Calculated properties

[r²SCAN] CuZn2ScS4 [R3m]: formation energy = -1.15 eV per atom
[r2SCAN+rVV10] SrCdSnS4 [I-4]: density = 4.13 g/cm³, energy above competing phases = 50 meV/atom, cohesive energy = 3.85 eV/atom [experimental value: SrCdSnS4 (orthorhombic): density 4.128 g/cm³ (calculated from X-ray cell)]
[VASP (PBEsol with hybrid band edges)] Ge grown at 700 °C and doped with Ga to 10^19.88 cm⁻³: log10 of the holes per cm³ = 19.88, acceptor level = 0.00817 eV, log10 of the solubility per cm³ = 20.49, supersaturation = -0.356 eV
[VASP (PBE, initial state)] H3CO–Si(O)(O)–Si–NH2 surface dimer: O 1s shift = 0.07 eV, Si 2p shift of the left atom = 1.39 eV, Si 2p shift of the right atom = 0.27 eV
[our DFT code (r2SCAN)] ZnTe:P (N_P = 10^16.65 cm⁻³, T_growth = 800 °C, anion share = 0.2) (remark: an upper limit): log10 of the compensating charge per cm³ = 12
[LDA] BaLu2O4 [Fd-3m, cubic]: formation energy = -3.58 eV per atom
[r2SCAN+rVV10] orthorhombic CsPbCl3 [Pnma, orthorhombic]: net magnetic moment = 0.00 μB per atom
[our DFT code (r2SCAN)] WS2:Nb (N_Nb = 10^20.5 cm⁻³, T_growth = 900 °C, anion share = 0.6): log10 of the holes per cm³ = 20.50, log10 of the solubility per cm³ = 20.61, supersaturation = -0.0731 eV
[GW (G0W0 from r2SCAN)] HgZnO2 [R-3m, rhombohedral], start: r²SCAN: calculated band gap = 2.25 eV
[r²SCAN] CsAc2Ag5Au(0001) slab [P-6m2, hexagonal], another termination: surface energy = 0.37 J/m²
[r²SCAN] NaBaAl4O6N [P31c, trigonal]: volume = 12.4 Å³ per atom
[VASP (PBE+U)] Ba in 600 nm of Ga18In18N36, doped to 1e17 cm⁻³: level above the valence edge = 1.042 eV, log10 of the SRH lifetime = -8.85 s, open-circuit voltage = 1.13 V, log10 of the dark current = -13.5 A/cm²
[our DFT code (PBEsol)] Si: silicon with 2 B added and 3 Si removed, in charge state −1, structure cb8daf: energy from the start = -0.19 eV
[r2SCAN+rVV10] 1T-SiTe2 [P-3m1]: net magnetic moment = 0.00 μB per atom
[VASP (PBEsol)] TiN (B1) at N richness 0.7: share of {100} facets = 100 %, mean work function = 3.11 eV, mean surface stress = 4.50 N/m
[r²SCAN] CuNbF6 [P312, trigonal], element: Li: mean binding energy of Li in the voids = 2.18 eV per atom, mean voltage on filling with Li = 2.18 V, swelling on filling with Li = 0.1 %, Li atoms taken up per formula unit = 1, energy above rivals once filled with Li = 259 meV per atom